Calculated properties

hexagonal BaAuAs (P$\bar{6}$m2, #187) by DFT-PBEsol -> θ$_{D}$ from elastic constants 216.0 K
NbW3Mo6 (Amm2) by DFT-PBEsol (remark: doubtful: it relaxed to a cell whose proportions differ from the given one's by over 8%) -> polycrystalline longitudinal elastic wave velocity v$_{l}$ 5.938 km s⁻¹, shear sound speed (polycrystalline) 3.168 km s⁻¹, θ$_{D}$ from elastic constants 421.5 K
rhombohedral B$_{2}$PSb (R3m, #160) by SevenNet-l3i5+D3(BJ) (machine-learned potential) (remark: without LO-TO splitting) -> highest Γ-point phonon frequency 732 cm^-1
tetragonal PTe (I4/mmm, #139) by PET-OMat-S (machine-learned potential) -> lowest q = 0 optical phonon frequency ν$_{opt}$ (minus sign if imaginary) 80.64 cm^-1
rhombohedral WCu$_{4}$ (R$\bar{3}$m, #166) by AM05 -> DOS within ~0.2 eV of E$_{F}$ 0.425 states/eV per atom
Ge2Bi2Te3Se3 (Cm) by r2SCAN+rVV10 (remark: doubtful: it includes the strain energy of another functional's geometry) -> ΔE$_{f}$ -0.27 eV per atom
hexagonal Mn$_{3}$Ge (P6$_{3}$/mmc, #194), +2.4% biaxial strain in the (0001) plane by LDA (VWN) -> DOS within ~0.2 eV of E$_{F}$ 1.037 states/eV per atom, near-E$_{F}$ spin polarization -15.91 %, maximum atom-resolved spin moment 2.976 Bohr magnetons; vs expt.: unstrained Mn3Ge (hexagonal, P63/mmc): ordered moment = 2 μB (for Mn, neutron diffraction)
monoclinic BiO$_{2}$ (C2/c, #15) by DFT (LDA) (remark: without LO-TO splitting) -> highest Γ-point phonon frequency 633 cm^-1
delta-WN (P$\bar{6}$m2, #187), +1.8% shear strain between [1-100] and [11-20] by DFT-r2SCAN (remark: without LO-TO splitting) -> highest Γ-point phonon frequency 476 cm^-1
LiZn2AlO4 (I-42m) by PET-MAD-S 1.6 (machine-learned potential) -> stiffness matrix element C44 82.67 GPa, isotropic Poisson ratio (VRH) 0.322, polycrystalline longitudinal elastic wave velocity v$_{l}$ 6.609 km s⁻¹, shear sound speed (polycrystalline) 3.389 km s⁻¹, θ$_{D}$ from elastic constants 509.5 K
CaCuP (P63/mmc) by PET-OMat-S (machine-learned potential) -> lowest q = 0 optical phonon frequency ν$_{opt}$ (minus sign if imaginary) 98.05 cm^-1
cubic Pt$_{6}$CuSb (Fm$\bar{3}$m, #225) by DFT-PBEsol -> ΔE$_{f}$ -0.15 eV per atom
Cu3SbTe2S2 (Cmm2) by optPBE-vdW -> calculated band-gap energy 0.00 eV
tetragonal Tl$_{2}$ZnF$_{4}$ (I4/mmm, #139) by B3PW91 -> calculated band-gap energy 5.18 eV
tetragonal V$_{2}$MoAl (P4$_{2}$/mmc, #131) by HSEsol -> mean atomic volume 13.7 Å³/atom
tetragonal ZnGa$_{2}$SiN$_{4}$ (I$\bar{4}$2m, #121), on the lattice of ZnIn2SiN4 by DFT-r2SCAN -> lowest q = 0 optical phonon frequency ν$_{opt}$ (minus sign if imaginary) 153.1 cm^-1, one-third of the trace of the high-frequency dielectric tensor 5.867, orientationally averaged refractive index in the long-wavelength limit 2.422
orthorhombic HfSnO$_{4}$ (Cmmm, #65), -2.25% biaxial strain in the (100) plane, other dimensions held by BEEF-vdW -> energy relative to the unstrained structure 23.23 meV atom⁻¹, average in-plane normal stress (+ tensile, − compressive) -13.29 GPa
tetragonal AgLa$_{2}$Y (I$\bar{4}$m2, #119) by HISS -> mean atomic volume 31.5 Å³/atom
tetragonal BeCu$_{2}$Cl$_{4}$ (I$\bar{4}$2m, #121) by DFT-r2SCAN -> static dielectric constant ε$_{0}$ 5.5
trigonal Sn$_{3}$SeS$_{5}$ (P3m1, #156) by HSE06+D3(BJ) -> mean atomic volume 22.2 Å³/atom
tetragonal LaSc$_{2}$Ga$_{2}$ (I4/mmm, #139) by DFT-PBEsol -> mean atomic volume 23.3 Å³/atom
rhombohedral Sb$_{2}$GaP$_{3}$ (R3, #146) by DFT-PBEsol -> mean atomic volume 24.7 Å³/atom
monoclinic CsKAgSb (P2$_{1}$/m, #11), -3.6% biaxial strain in the (001) plane, other dimensions held by MACE-MPA-0 (machine-learned potential) (remark: without LO-TO splitting) -> highest Γ-point phonon frequency 189 cm^-1
Zn2OS (I-42d) by MACE-MPA-0 (machine-learned potential) -> mean atomic volume 15.8 Å³/atom
monoclinic SrZn$_{2}$InSi (C2, #5) by DFT-HSE06 -> DOS within ~0.4 eV of E$_{F}$ 0.191 states/eV per atom, highest zone-center phonon frequency of the computed cell 318.1 cm^-1
gamma-CuBr (F-43m), at 2 GPa by DFT-r2SCAN -> calculated band-gap energy 0.97 eV; vs expt.: CuBr (cubic, F-43m) at ambient pressure: band gap = 2.94 eV (300 K, direct)
hexagonal Sr$_{2}$Cu$_{2}$PAs (P$\bar{6}$m2, #187) by PET-OMat-S (machine-learned potential) (remark: without LO-TO splitting) -> highest Γ-point phonon frequency 217 cm^-1
V2TiO5 (Cmcm) by DFT-r2SCAN -> magnetic moment per atom 0.50 μB per atom
orthorhombic Cu$_{2}$SiS$_{3}$ (Cmc2$_{1}$, #36) by DFT-r2SCAN -> mean atomic volume 17.4 Å³/atom
TiZrBi (I4/mmm) by DFT-PBEsol -> ΔE$_{f}$ -0.23 eV per atom
Cd6SSeTe4 (P3m1) by vdW-DF-cx (remark: doubtful: it includes the strain energy of another functional's geometry) -> ΔE$_{f}$ -0.32 eV per atom
cubic Ga$_{3}$AlSb$_{4}$ (P$\bar{4}$3m, #215) by v2-sregTM -> calculated band-gap energy 0.63 eV